Computed values

Q: What does r²SCAN give for TiNi12 [I4/mmm]?
A: The 3d-projected electron count per Ti site in the occupied bands is 2.8, the barycentre of the filled part of the Ti 3d band referenced to the Fermi energy is -2.38 eV, the 3d-projected electron count per Ni site in the occupied bands is 8.8 and the barycentre of the filled part of the Ni 3d band referenced to the Fermi energy is -2.23 eV.

Q: What does r²SCAN give for CaIn3 [I4/mmm, tetragonal]?
A: The 5s-projected electron count per In site in the occupied bands is 1.3, the barycentre of the filled part of the In 5s band referenced to the Fermi energy is -4.93 eV, the 5p-projected electron count per In site in the occupied bands is 2.1 and the barycentre of the filled part of the In 5p band referenced to the Fermi energy is -2.65 eV.

Task: estimate the r²SCAN result for Ru2PdGa4 [I4/mmm, tetragonal].
Answer: 4d-projected electron count per Ru site in the occupied bands 7.5, barycentre of the filled part of the Ru 4d band referenced to the Fermi energy -2.54 eV, 4d-projected electron count per Pd site in the occupied bands 9.3, barycentre of the filled part of the Pd 4d band referenced to the Fermi energy -4.24 eV, 4s-projected electron count per Ga site in the occupied bands 1.0 and barycentre of the filled part of the Ga 4s band referenced to the Fermi energy -7.63 eV

Task: estimate the r²SCAN result for Y3Ni2Sn2 [Immm, orthorhombic].
Answer: 5p-projected electron count per Sn site in the occupied bands 3.3 and barycentre of the filled part of the Sn 5p band referenced to the Fermi energy -2.26 eV

Q: What does r2SCAN+rVV10 give for C7H6FNS [P-1]?
A: The 3p-projected electron count per S site in the occupied bands is 4.4, the occupied S 3p band center relative to the valence band maximum is -1.47 eV, the 2p-projected electron count per F site in the occupied bands is 5.3 and the occupied F 2p band center relative to the valence band maximum is -6.77 eV.

Task: estimate the r2SCAN+rVV10 result for Ce2USe4 [I-42d, tetragonal].
Answer: 4p-projected electron count per Se site in the occupied bands 4.5 and barycentre of the filled part of the Se 4p band referenced to the Fermi energy -4.24 eV

Q: What does r2SCAN+rVV10 give for CsK2SbI6 [R3, rhombohedral]?
A: The 5p-projected electron count per Sb site in the occupied bands is 2.4, the 5p-projected electron count per I site in the occupied bands is 5.5 and the occupied I 5p band center relative to the valence band maximum is -1.05 eV.

Task: estimate the r2SCAN+rVV10 result for NaPaNpSe4 [Imma, orthorhombic].
Answer: 4p-projected electron count per Se site in the occupied bands 4.6 and occupied Se 4p band center relative to the valence band maximum -3.08 eV

Q: What does r²SCAN give for La21Mn8Si7C12 [Fm-3m, cubic]?
A: The 3p-projected electron count per Si site in the occupied bands is 3.2, the barycentre of the filled part of the Si 3p band referenced to the Fermi energy is -1.30 eV, the 2p-projected electron count per C site in the occupied bands is 3.2 and the barycentre of the filled part of the C 2p band referenced to the Fermi energy is -3.11 eV.

Q: What does r²SCAN give for Zr5Ru19P12 [P-62m, hexagonal]?
A: The 4d-projected electron count per Zr site in the occupied bands is 2.9, the barycentre of the filled part of the Zr 4d band referenced to the Fermi energy is -2.49 eV, the 4d-projected electron count per Ru site in the occupied bands is 7.3, the barycentre of the filled part of the Ru 4d band referenced to the Fermi energy is -2.83 eV, the 3p-projected electron count per P site in the occupied bands is 3.4 and the barycentre of the filled part of the P 3p band referenced to the Fermi energy is -5.36 eV.

Q: What does r2SCAN+rVV10 give for C8H8O2 [P-1, triclinic]?
A: The 2p-projected electron count per C site in the occupied bands is 2.7, the occupied C 2p band center relative to the valence band maximum is -4.31 eV, the 1s-projected electron count per H site in the occupied bands is 0.7, the occupied H 1s band center relative to the valence band maximum is -5.18 eV, the 2p-projected electron count per O site in the occupied bands is 4.6 and the occupied O 2p band center relative to the valence band maximum is -4.09 eV.

Q: What does r²SCAN give for LiSr2ScSi2 [Ibam, orthorhombic]?
A: The 3d-projected electron count per Sc site in the occupied bands is 1.8, the occupied Sc 3d band center relative to the valence band maximum is -1.38 eV, the 3p-projected electron count per Si site in the occupied bands is 4.1 and the occupied Si 3p band center relative to the valence band maximum is -1.34 eV.

Q: What does r²SCAN give for yttrium oxide (Y2O3) [Pbca, orthorhombic]?
A: The 4d-projected electron count per Y site in the occupied bands is 1.2, the occupied Y 4d band center relative to the valence band maximum is -1.92 eV, the 2p-projected electron count per O site in the occupied bands is 4.9 and the occupied O 2p band center relative to the valence band maximum is -1.30 eV.

Task: estimate the r²SCAN result for C40 chromium disilicide.
Answer: 3d-projected electron count per Cr site in the occupied bands 5.6, occupied Cr 3d band center relative to the valence band maximum -2.35 eV, 3p-projected electron count per Si site in the occupied bands 2.7 and occupied Si 3p band center relative to the valence band maximum -5.52 eV

Q: What does r2SCAN+rVV10 give for BaAg2TiSe3S [P1]?
A: The 4d-projected electron count per Ag site in the occupied bands is 9.8, the occupied Ag 4d band center relative to the valence band maximum is -4.37 eV, the 5p-projected electron count per Ba site in the occupied bands is 6.0, the occupied Ba 5p band center relative to the valence band maximum is -13.58 eV, the 3d-projected electron count per Ti site in the occupied bands is 2.7 and the occupied Ti 3d band center relative to the valence band maximum is -3.01 eV.

Q: What does r²SCAN give for Y6UO12 [R-3, rhombohedral]?
A: The 2p-projected electron count per O site in the occupied bands is 4.8 and the occupied O 2p band center relative to the valence band maximum is -1.70 eV.

Task: estimate the r2SCAN+rVV10 result for C14H16CdN10O8 [P-1, triclinic].
Answer: 2p-projected electron count per N site in the occupied bands 3.4, occupied N 2p band center relative to the valence band maximum -3.88 eV, 1s-projected electron count per H site in the occupied bands 0.5 and occupied H 1s band center relative to the valence band maximum -6.26 eV

Task: estimate the r2SCAN+rVV10 result for C8H24Ge4MnN2S10 [I-4].
Answer: 2p-projected electron count per N site in the occupied bands 2.3, occupied N 2p band center relative to the valence band maximum -7.32 eV, 1s-projected electron count per H site in the occupied bands 0.6, occupied H 1s band center relative to the valence band maximum -6.43 eV, 3d-projected electron count per Mn site in the occupied bands 5.3 and occupied Mn 3d band center relative to the valence band maximum -2.25 eV

Q: What does r2SCAN+rVV10 give for SnI4 [P-43m]?
A: The 5s-projected electron count per Sn site in the occupied bands is 1.3, the occupied Sn 5s band center relative to the valence band maximum is -7.73 eV, the 5p-projected electron count per Sn site in the occupied bands is 2.1, the 5p-projected electron count per I site in the occupied bands is 5.2 and the occupied I 5p band center relative to the valence band maximum is -1.28 eV.

Task: estimate the r²SCAN result for LaGaAl3 [I4mm, tetragonal].
Answer: 5d-projected electron count per La site in the occupied bands 2.2, barycentre of the filled part of the La 5d band referenced to the Fermi energy -2.46 eV, 4f-projected electron count per La site in the occupied bands 0.2, barycentre of the filled part of the La 4f band referenced to the Fermi energy -1.35 eV, 4s-projected electron count per Ga site in the occupied bands 1.0 and barycentre of the filled part of the Ga 4s band referenced to the Fermi energy -7.16 eV

Q: What does r²SCAN give for K2Ti8O17 [C2/m, monoclinic]?
A: The 3p-projected electron count per K site in the occupied bands is 6.0, the occupied K 3p band center relative to the valence band maximum is -11.01 eV, the 3d-projected electron count per Ti site in the occupied bands is 2.0, the occupied Ti 3d band center relative to the valence band maximum is -2.89 eV, the 2p-projected electron count per O site in the occupied bands is 4.9 and the occupied O 2p band center relative to the valence band maximum is -2.11 eV.

Q: What does r²SCAN give for YPd2AgGa2 [P-3m1, trigonal]?
A: The 4s-projected electron count per Ga site in the occupied bands is 1.2, the barycentre of the filled part of the Ga 4s band referenced to the Fermi energy is -6.76 eV, the 4p-projected electron count per Ga site in the occupied bands is 2.3 and the barycentre of the filled part of the Ga 4p band referenced to the Fermi energy is -3.05 eV.

Task: estimate the r²SCAN result for Ca3In4Sn [Cmcm, orthorhombic].
Answer: 5s-projected electron count per In site in the occupied bands 1.2, barycentre of the filled part of the In 5s band referenced to the Fermi energy -6.21 eV, 5p-projected electron count per In site in the occupied bands 2.5, barycentre of the filled part of the In 5p band referenced to the Fermi energy -2.95 eV, 5s-projected electron count per Sn site in the occupied bands 1.5 and barycentre of the filled part of the Sn 5s band referenced to the Fermi energy -7.50 eV

Q: What does r²SCAN give for Ca2LaCo4Ga2 [C2/m]?
A: The 5d-projected electron count per La site in the occupied bands is 2.2, the barycentre of the filled part of the La 5d band referenced to the Fermi energy is -2.23 eV, the 4f-projected electron count per La site in the occupied bands is 0.2, the barycentre of the filled part of the La 4f band referenced to the Fermi energy is -1.54 eV, the 3d-projected electron count per Co site in the occupied bands is 7.9 and the barycentre of the filled part of the Co 3d band referenced to the Fermi energy is -2.05 eV.